DFT results

Within DFT-PBEsol, perovskite-phase LaScO3 ((110) thin film at a biaxial misfit strain of +2%, Pnma symmetry) (remark: not checked against measurements) is found to have a lowest Γ-point optical phonon frequency (20-atom cell, no LO-TO splitting) of 90 cm-1 and a maximum zone-center optical frequency ω_max for the 20-atom cell excluding LO-TO splitting of 644 cm-1. Within DFT-PBEsol, TiO2 (anatase, 8 f.u.) with 2 of the Ti sites occupied by Ga and 1 of the O sites vacant (most stable configuration found, cell and ions fully relaxed, C2/m symmetry) (remark: not checked against measurements; the anatase cell is probably only metastable) is found to have a lowest Γ-point optical phonon frequency (23-atom cell, no LO-TO splitting) of 59 cm-1 and a maximum zone-center optical frequency ω_max for the 23-atom cell excluding LO-TO splitting of 918 cm-1. Within DFT-PBEsol, Ruddlesden-Popper Sr2TiO4 ((001) film at 0% biaxial strain, space group I4/mmm) (remark: not checked against measurements) is found to have a lowest Γ-point optical phonon frequency (28-atom cell, no LO-TO splitting) of 69 cm-1 and a maximum zone-center optical frequency ω_max for the 28-atom cell excluding LO-TO splitting of 814 cm-1. Within DFT-PBEsol, perovskite BaTiO3 with 2 Ti replaced by Hf in a supercell of 8 formula units (single stress-free SQS cell, Cm) (remark: not checked against measurements) is found to have a lowest Γ-point optical phonon frequency (40-atom cell, no LO-TO splitting) of 88 cm-1 and a maximum zone-center optical frequency ω_max for the 40-atom cell excluding LO-TO splitting of 825 cm-1. Within DFT-PBEsol, an anatase cell of 8 TiO2 units with 6 of its titanium atoms replaced by tin (one special quasirandom structure, stress-free, space group C2/m) (remark: not checked against measurements) is found to have a lowest Γ-point optical phonon frequency (24-atom cell, no LO-TO splitting) of 51 cm-1 and a maximum zone-center optical frequency ω_max for the 24-atom cell excluding LO-TO splitting of 760 cm-1. Within DFT-PBEsol, Ruddlesden-Popper Sr5Ti4O13 ((001) film at 0% biaxial strain, space group Ccc2) (remark: not checked against measurements) is found to have a lowest Γ-point optical phonon frequency (44-atom cell, no LO-TO splitting) of 22 cm-1 and a maximum zone-center optical frequency ω_max for the 44-atom cell excluding LO-TO splitting of 817 cm-1. perovskite SrTiO3 with 1 Ti replaced by Zr in a supercell of 4 formula units (coherently strained (001) film, biaxial ε_∥ = +2%, P1 symmetry) was studied in DFT-PBEsol (remark: not checked against measurements; for one orientation of the dopants), where its lowest Γ-point optical phonon frequency (20-atom cell, no LO-TO splitting) equals 57 cm-1 and its maximum zone-center optical frequency ω_max for the 20-atom cell excluding LO-TO splitting equals 805 cm-1. Within DFT-PBEsol, a (100) superlattice of rutile TiO2 and SiO2 (3 and 1 cation planes in turn, stress-free, space group P2/m) (remark: not checked against measurements) is found to have a lowest Γ-point optical phonon frequency (24-atom cell, no LO-TO splitting) of 91 cm-1 and a maximum zone-center optical frequency ω_max for the 24-atom cell excluding LO-TO splitting of 839 cm-1. perovskite-phase BaTiO3 ((001) film at +3% biaxial strain, space group Amm2) was studied in DFT-PBEsol (remark: not checked against measurements), where its lowest Γ-point optical phonon frequency (20-atom cell, no LO-TO splitting) equals 94 cm-1 and its maximum zone-center optical frequency ω_max for the 20-atom cell excluding LO-TO splitting equals 769 cm-1. RP-phase Sr4Ti3O10 co-doped with 1 Al and 1 Nb at the Ti site per 2 f.u. (lowest arrangement found, stress-free, space group Cmmm) was studied in DFT-PBEsol (remark: not checked against measurements; its symmetry isn't settled; a negative frequency is imaginary), where its lowest Γ-point optical phonon frequency (34-atom cell, no LO-TO splitting) equals -11 cm-1 and its maximum zone-center optical frequency ω_max for the 34-atom cell excluding LO-TO splitting equals 831 cm-1. Within DFT-PBEsol, defective SrHfO3 in the perovskite structure with 1 O vacancy and 2 Hf-site Al per 8 f.u. (lowest arrangement found, stress-free, space group Amm2) (remark: not checked against measurements) is found to have a lowest Γ-point optical phonon frequency (39-atom cell, no LO-TO splitting) of 49 cm-1 and a maximum zone-center optical frequency ω_max for the 39-atom cell excluding LO-TO splitting of 836 cm-1. rutile TiO2 with 1 Ti replaced by Ba and 2 interstitial hydrogen in a supercell of 8 formula units (most stable of the configurations tested, unstressed, monoclinic Cm) was studied in DFT-PBEsol (remark: not checked against measurements; the rutile cell is partly reconstructed), where its lowest Γ-point optical phonon frequency (26-atom cell, no LO-TO splitting) equals 69 cm-1 and its maximum zone-center optical frequency ω_max for the 26-atom cell excluding LO-TO splitting equals 3523 cm-1. an anatase TiO2 supercell of 8 formula units with 2 Y and 1 W substituting for Ti (most stable of the configurations tested, unstressed, P1 space group) was studied in DFT-PBEsol (remark: not checked against measurements; the anatase cell is partly reconstructed), where its lowest Γ-point optical phonon frequency (24-atom cell, no LO-TO splitting) equals 48 cm-1 and its maximum zone-center optical frequency ω_max for the 24-atom cell excluding LO-TO splitting equals 886 cm-1. Within DFT-PBEsol, perovskite-phase LaYO3 (SG Pnma, stress = 0) (remark: not checked against measurements) is found to have a lowest Γ-point optical phonon frequency (20-atom cell, no LO-TO splitting) of 61 cm-1 and a maximum zone-center optical frequency ω_max for the 20-atom cell excluding LO-TO splitting of 604 cm-1. a rutile TiO2 supercell (8 formula units) with 1 Al substituting for Ti and 1 F for O (coherent epitaxial (101) film on RuO2, most stable of the arrangements tested, P1 structure) was studied in DFT-PBEsol (remark: not checked against measurements; for one orientation of the dopants), where its lowest Γ-point optical phonon frequency (24-atom cell, no LO-TO splitting) equals 71 cm-1 and its maximum zone-center optical frequency ω_max for the 24-atom cell excluding LO-TO splitting equals 824 cm-1. Within DFT-PBEsol, perovskite SrTiO3 ((111) film clamped to the lattice of LaNiO3, space group C2/m) (remark: not checked against measurements) is found to have a lowest Γ-point optical phonon frequency (20-atom cell, no LO-TO splitting) of 46 cm-1 and a maximum zone-center optical frequency ω_max for the 20-atom cell excluding LO-TO splitting of 851 cm-1. the Ruddlesden-Popper phase Sr3Ti2O7 ((001) film at +1% biaxial strain, space group Fmm2) was studied in DFT-PBEsol (remark: not checked against measurements; its symmetry isn't settled), where its lowest Γ-point optical phonon frequency (24-atom cell, no LO-TO splitting) equals 23 cm-1 and its maximum zone-center optical frequency ω_max for the 24-atom cell excluding LO-TO splitting equals 792 cm-1. rutile-type TiO2 ((110) film strained 25% of the way to the lattice of IrO2, space group Cmm2) was studied in DFT-PBEsol (remark: not checked against measurements), where its lowest Γ-point optical phonon frequency (24-atom cell, no LO-TO splitting) equals 37 cm-1 and its maximum zone-center optical frequency ω_max for the 24-atom cell excluding LO-TO splitting equals 800 cm-1. anatase TiO2 ((112) film at +2% biaxial strain, space group C2/c) was studied in DFT-PBEsol (remark: not checked against measurements), where its lowest Γ-point optical phonon frequency (24-atom cell, no LO-TO splitting) equals 73 cm-1 and its maximum zone-center optical frequency ω_max for the 24-atom cell excluding LO-TO splitting equals 791 cm-1. defective SrTiO3 in the perovskite structure with 1 O vacancy and 2 Ti-site Al per 8 f.u. (lowest arrangement found, stress-free, space group Amm2) was studied in DFT-PBEsol (remark: not checked against measurements), where its lowest Γ-point optical phonon frequency (39-atom cell, no LO-TO splitting) equals 24 cm-1 and its maximum zone-center optical frequency ω_max for the 39-atom cell excluding LO-TO splitting equals 898 cm-1. perovskite-phase GdScO3 (P21/m phase, (001) film, biaxial strain of +1%) was studied in DFT-PBEsol (remark: not checked against measurements), where its lowest Γ-point optical phonon frequency (20-atom cell, no LO-TO splitting) equals 80 cm-1 and its maximum zone-center optical frequency ω_max for the 20-atom cell excluding LO-TO splitting equals 652 cm-1. Within DFT-PBEsol, perovskite SrTiO3 with 1 Ti replaced by Hf in a supercell of 4 formula units ((001) film coherently strained to LaNiO3, space group P4) (remark: not checked against measurements; for one orientation of the dopants) is found to have a lowest Γ-point optical phonon frequency (20-atom cell, no LO-TO splitting) of 100 cm-1 and a maximum zone-center optical frequency ω_max for the 20-atom cell excluding LO-TO splitting of 865 cm-1. the 16-formula-unit anatase TiO2 cell containing 1 Ba_Ti and 2 F_O (most stable configuration found, cell and ions fully relaxed, P-4m2 symmetry) was studied in DFT-PBEsol (remark: not checked against measurements), where its lowest Γ-point optical phonon frequency (48-atom cell, no LO-TO splitting) equals 44 cm-1 and its maximum zone-center optical frequency ω_max for the 48-atom cell excluding LO-TO splitting equals 827 cm-1. rutile-phase TiO2 with 1 substitutional Hf on the Ti sublattice per 8-formula-unit supercell (C2/m phase, (110) film, biaxial strain of -2%) was studied in DFT-PBEsol (remark: not checked against measurements; for one orientation of the dopants), where its lowest Γ-point optical phonon frequency (24-atom cell, no LO-TO splitting) equals 42 cm-1 and its maximum zone-center optical frequency ω_max for the 24-atom cell excluding LO-TO splitting equals 851 cm-1. MgO in the rock-salt structure with Be occupying 1 of the 16 Mg sites in the cell (SG R3m, σ_ij = 0) was studied in DFT-PBEsol (remark: not checked against measurements), where its lowest Γ-point optical phonon frequency (32-atom cell, no LO-TO splitting) equals 193 cm-1 and its maximum zone-center optical frequency ω_max for the 32-atom cell excluding LO-TO splitting equals 686 cm-1. rutile TiO2 ((101) film clamped to the lattice of SnO2, space group Pc) was studied in DFT-PBEsol (remark: not checked against measurements), where its lowest Γ-point optical phonon frequency (24-atom cell, no LO-TO splitting) equals 89 cm-1 and its maximum zone-center optical frequency ω_max for the 24-atom cell excluding LO-TO splitting equals 766 cm-1. SrHfO3 in the perovskite structure with 1 Ta and 1 N substituting for Hf and O, respectively, per 8 f.u. (most stable of the configurations tested, unstressed, P1 space group) was studied in DFT-PBEsol (remark: not checked against measurements), where its lowest Γ-point optical phonon frequency (40-atom cell, no LO-TO splitting) equals 67 cm-1 and its maximum zone-center optical frequency ω_max for the 40-atom cell excluding LO-TO splitting equals 896 cm-1. Within DFT-PBEsol, rutile-type TiO2 ((101) film coherently strained to MoO2, space group P1) (remark: not checked against measurements) is found to have a lowest Γ-point optical phonon frequency (24-atom cell, no LO-TO splitting) of 50 cm-1 and a maximum zone-center optical frequency ω_max for the 24-atom cell excluding LO-TO splitting of 763 cm-1. Within DFT-PBEsol, rutile TiO2 with 1 Ba for Ti and 1 O vacancy in 12 formula units (lowest arrangement found, stress-free, space group P1) (remark: not checked against measurements; the rutile cell is probably only metastable; the rutile cell is partly reconstructed; the rutile cell can't hold a distortion that may lower it) is found to have a lowest Γ-point optical phonon frequency (35-atom cell, no LO-TO splitting) of 50 cm-1 and a maximum zone-center optical frequency ω_max for the 35-atom cell excluding LO-TO splitting of 917 cm-1. Within DFT-PBEsol, the anatase polymorph of TiO2 doped substitutionally with 1 Mg (for Ti) and interstitially with 2 H per 8 formula units (most stable of the configurations tested, unstressed, P1 space group) (remark: not checked against measurements) is found to have a lowest Γ-point optical phonon frequency (26-atom cell, no LO-TO splitting) of 80 cm-1 and a maximum zone-center optical frequency ω_max for the 26-atom cell excluding LO-TO splitting of 2985 cm-1. rutile-structured TiO2 with Ti-site co-substitution of 2 Y and 1 Mo per 8-f.u. supercell (lowest-energy config. found, stress = 0, s.g. Imm2) was studied in DFT-PBEsol (remark: not checked against measurements), where its lowest Γ-point optical phonon frequency (24-atom cell, no LO-TO splitting) equals 48 cm-1 and its maximum zone-center optical frequency ω_max for the 24-atom cell excluding LO-TO splitting equals 898 cm-1. rutile TiO2 with 4 Al for Ti and 2 O vacancies in 16 formula units (lowest arrangement found, stress-free, space group C2/m) was studied in DFT-PBEsol (remark: not checked against measurements), where its lowest Γ-point optical phonon frequency (46-atom cell, no LO-TO splitting) equals 109 cm-1 and its maximum zone-center optical frequency ω_max for the 46-atom cell excluding LO-TO splitting equals 878 cm-1.